Calculated properties

crystal & space group & system & theory & remark & result \\
\hline
monoclinic ZrO$_{2}$ & P2$_{1}$/c & substitutional selenium impurity at the oxygen site, charge +1, spin 1/2, on the O site with 3 Zr at a mean 2.09 Å, about C1 symmetry, nucleus: O with 4 Zr at 2.18 to 2.28 Å, 2.85 Å from the atom with the most spin & r2SCAN on HSE06 geometries & this charge is never the stable one; in a test radical the isotropic part was over 25% off the all-electron value & isotropic ¹⁷O hyperfine coupling a -27.2 MHz; axial ¹⁷O hyperfine coupling b (A∥ = a + 2b) -9.32 MHz \\
diamond cubic Si & - & substitutional zinc neighboring an interstitial cobalt atom, charge 0, spin 1/2, about Cs symmetry, nucleus: Zn with 4 Si at 2.29 to 2.60 Å and 1 Co at 2.40 Å, part of the defect, 2.4 Å from the atom with the most spin & PBEsol on HSE06 geometries & the ground state is unsure; may be spin-contaminated & net spin on the atom (in its Voronoi cell) 0.047 electrons \\
amorphous-phase Ga$_{2}$O$_{3}$ & - & Ga atom (bonded to 4 O; 2.66 Å from the defect) at an O vacancy holding two H (charge 0; as two H on metals; the missing O was bonded to 3 Ga; nearest metals Ga at 1.9 Å, Ga at 2.2 Å, Ga at 2.6 Å, Ga at 2.7 Å and Ga at 2.9 Å) & HSE06 on r2SCAN geometries & such values missed their lab check; a learned potential made the glass & quadrupole coupling C_Q of ⁷¹Ga -10.7 MHz \\
reaction of H$_{3}$O⁺(aq) with the SiO$_{2}$ model cluster Si(OH)$_{3}$-OSi(OH)$_{2}$F that hydrolyzes the Si–O bond & - & 3 added explicit waters, c(etchant) = 1 mol/L, along the associative path & r2SCAN-D4/SMD//B3LYP-D4 & this method missed its lab check; the change with temperature is unreliable; a structure keeps a stray imaginary mode; probably too high, as the hydronium must stay beside the bond & log10 of the Eyring rate per bond in s⁻¹ (80 °C, 1 mol/L of etchant) -1.0; log10 of the Eyring rate per bond in s⁻¹ (160 °C, 1 mol/L of etchant) -0.5 \\
HfS2 (P-3m1) with Br on 2.08% of the S sites (6.2×10²⁰ cm⁻³) & - & bulk layered crystal, periodic array of neutral dopants, at the undoped r2SCAN+rVV10 lattice, no spin-orbit coupling & TASK on r2SCAN+rVV10 geometries & the same calculation in HSE06 missed its lab check & calculated change in the band gap (undoped host with as many electrons in jellium) 0.003 eV; optical effective mass (undoped host with as many electrons in jellium) 0.704 m_e; unscreened plasma energy (undoped host with as many electrons in jellium) 1.10 eV \\
beta-Si3N4 & P63/m & Mg on Si's site next to Si on N's site, charge 0, spin 1/2, on the N site with 3 Si at a mean 1.73 Å, about Cs symmetry, nucleus: Si with 3 N at 1.74 to 1.77 Å and 1 Mg at 2.45 Å, 3.11 Å from the atom with the most spin & r2SCAN on HSE06 geometries & the isotropic part lacks core polarization & isotropic ²⁹Si hyperfine coupling a -551 MHz; axial ²⁹Si hyperfine coupling b (A∥ = a + 2b) -34.2 MHz \\
CCHCHCHCHC* on N-precovered Ir(111), 3.9 N nm⁻² & - & supercell area of 1.03 nm² & optB88-vdW//rev-vdW-DF2 & the same calculation in rev-vdW-DF2 missed its lab check on clean surfaces; the layer rearranges into a higher form than its reference, and a lower one may exist & formation energy (against CH4(g) and H2(g)) 6.51 eV; change in adsorption energy from the clean surface (positive if weaker) 0.98 eV \\
reaction 2 Ta(CH3)3Cl2(g) + 13/4 [AlH(CH3)2]2(g) → Ta2Al(s) + 3/2 Al(CH3)3(g) + 4 Al(CH3)2Cl(g) + 13/2 CH4(g) & - & - & r2SCAN+rVV10//rev-vdW-DF2 & this method missed its lab check, putting depositions too far uphill & electronic reaction energy -5.34 eV; reaction free energy with each gas at 1 bar (200 °C) -9.18 eV; reaction free energy with each gas at 1 bar (300 °C) -10.03 eV; reaction free energy with each gas at 1 bar (400 °C) -10.86 eV \\
vitreous Y$_{2}$O$_{3}$ & - & one H2 molecule, min.-energy site, 1 cell, d(center–nearest atom) = 2.44 Å in pristine glass, min. contact d(H···O) = 2.10 Å & r2SCAN on r2SCAN+rVV10 geometries & not checked against measurements; a learned potential made the glass; for the intact gas, which may also react with the glass & solution energy (from the free gas, negative if bound) 0.06 eV \\
C & Fd$\bar{3}$m & substitutional magnesium neighboring substitutional tin, charge -1, spin 1/2, about C1 symmetry, nucleus: C with 4 C at 1.51 to 1.55 Å, 2.26 Å from the atom with the most spin & DD-PBE0 on HSE06 geometries & - & isotropic ¹³C hyperfine coupling a 30.3 MHz; axial ¹³C hyperfine coupling b (A∥ = a + 2b) 1.86 MHz; net spin on the atom (in its Voronoi cell) 0.021 electrons \\
α-Al$_{2}$O$_{3}$ (0001) (hydroxylated, bridging OH: 15.3 nm⁻²) & - & C atom (in a molecule with no bond to the surface; bonded to 3 H and N; one of 4 alike) of intact adsorbed SiMe2(NMe2)2, areal coverage of 0.73 per square nanometer & r2SCAN+rVV10 & - & shortest bond length C-H 1.09 Å; longest bond length C-H 1.10 Å; bond length C-N 1.46 Å; height above the adsorbate-free surface's top heavy atom 2.8 Å \\
amorphous multicomponent oxide with In, Ga and Zn cations in a mole ratio of 1:3:2 & - & In atom (neighbours O at 2.03, 2.15, 2.24, 2.35 and 2.53 Å; H at 1.88 Å; nearest metal Zn at 3.10 Å; 1.86 Å from the defect) at an O vacancy holding one H (charge +1; as H on metal; the missing O was bonded to 2 In and 1 Ga; nearest metals In at 1.9 Å, In at 2.1 Å, Ga at 2.8 Å, Zn at 3.3 Å and Ga at 3.4 Å) & HSE06 on r2SCAN geometries & such values missed their lab check, which had only other elements; a learned potential made the glass & quadrupole coupling C_Q of ¹¹⁵In -284 MHz; field-gradient asymmetry η 0.41 \\
gas-phase reaction of PtCl2(CO)2 with HBr giving the oxidative-addition product PtHBrCl2(CO)2 & - & - & ωB97M-V//ωB97X-D3(BJ) & - & Eckart tunneling factor at the highest transition state (100 °C) 1.3; Eckart tunneling factor at the highest transition state (200 °C) 1.2; Eckart tunneling factor at the highest transition state (300 °C) 1.1; Eckart tunneling factor at the highest transition state (400 °C) 1.1 \\
NH$_{2}$ on GaAs(100)-(2×2) whose outermost layer consists of As-S pairs & - & molecular adsorption, coverage 0.78 nm⁻² & RPBE-D3//r2SCAN+rVV10 & not checked against measurements; a bond of the surface opens & adsorption energy (negative if bound) -1.66 eV \\
Pb diffusion in bulk fcc Rh & - & - & DFT (r2SCAN) & this method missed its lab check & energy of the substitutional Pb above the most stable state of Pb there 0.00 eV; energy of the pair of substitutional Pb and a vacancy on Rh sites above the most stable state of Pb there 1.30 eV \\
interstitial F at the coincidence interface of IrAl(110) with Ta-terminated WC-type TaN(0001) & - & one solute atom per 1.14 nm², matched at 9:16 surface cells, rotated by 5.9°, TaN strained by -0.4% and -4.2% & DFT (r2SCAN) & not checked against measurements; an idealized interface, with no sites tried inside the TaN; the host has moments that may be an artifact; the conductor would break within itself first & free-surface segregation energy from an interstitial site in bulk IrAl (negative if bound) (solute on the TaN fracture surface) -6.88 eV \\